Task: estimate the r2SCAN+SOC result for triclinic C11H13NO4 [P-1, #2].
Answer: band gap Eg including spin-orbit coupling (r2SCAN) 3.15 eV

Q: What does r2SCAN+U+rVV10 give for monoclinic KPbCoCl5 [C2/c, #15]?
A: The hull distance is 69 meV per atom, the ρ is 3.34 g/cm3 and the ΔHf (incl. SOC) is -1.386 eV/atom.